DFT results

Q: What does r2SCAN+rVV10 give for Ba3GeAs (P21/m)?
A: The quadrupole coupling size (As) is 6.11 MHz and the highest NQR line (As) is 3.42 MHz.

Q: What does DFT (r2SCAN) give for intermetallic ZrPd4Zn3 (R-3m)?
A: The field gradient Vzz (Zr) is 0.15 ×10²¹ V/m², the field gradient's asymmetry (Zr) is 0.00, the quadrupole coupling size (Zr) is 0.630 MHz and the highest NQR line (Zr) is 0.189 MHz.

Task: estimate the DFT (r2SCAN) result for intermetallic Sr5YZn6 (Cmmm).
Answer: colour CIELAB (L*) 79, colour CIELAB (a*) -2, colour CIELAB (b*) -4 and colour CIELAB (C*) 4

Task: estimate the DFT (r2SCAN) result for intermetallic Y7Zn3 (Amm2).
Answer: net moment 0.0 μB/atom

Task: estimate the DFT (r2SCAN) result for dysprosium nickel germanide (DyNi2Ge2) (I4/mmm).
Answer: wavelength (dip in reflectance) 580 nm and reflectance (dip in reflectance) 36 %

Task: estimate the DFT (r2SCAN) result for magnesium iridium boride (MgIr2B2) (I4/mmm).
Answer: reflectance (450 nm) 54 %, reflectance (550 nm) 53 %, reflectance (633 nm) 48 % and reflectance (650 nm) 48 %

Q: What does DFT (r2SCAN) give for strontium iridium palladium antimonide (Sr2Ir3PdSb4) (P-4m2)?
A: The plasma frequency is 3.83 eV, the rms Fermi velocity is 4.93 ×10⁵ m/s, the resistivity times mean free path is 18.1 ×10⁻¹⁶ Ω m², the lowest plasma frequency is 2.50 eV, the highest plasma frequency is 4.34 eV and the resistivity times mean free path along best axis is 13.7 ×10⁻¹⁶ Ω m².

Task: estimate the r2SCAN+rVV10 result for barium erbium selenide (BaEr2Se4) (Pnma).
Answer: mean Bader charge (Ba) 1.45 e, mean Bader charge (Er) 1.91 e and mean Bader charge (Se) -1.32 e

Q: What does DFT (r2SCAN) give for yttrium nickel germanide (Y2NiGe) (P21/m)?
A: The bulk modulus is 84 GPa.

Task: estimate the r2SCAN+rVV10 result for XeF3 (P21/c).
Answer: mean Bader charge (Xe) 1.79 e and mean Bader charge (F) -0.60 e

Task: estimate the r2SCAN+rVV10 result for ScH2Br3 (P63/mmc).
Answer: energy above hull 55 meV/atom, cohesive energy 3.47 eV/atom and density 3.03 g/cm³

Q: What does hybrid DFT (HSE06) give for ZnBaAsO (P-3m1)?
A: The computed least direct gap is 0.33 eV, the computed band gap with spin-orbit coupling is 0.23 eV and the computed least direct gap with spin-orbit coupling is 0.23 eV.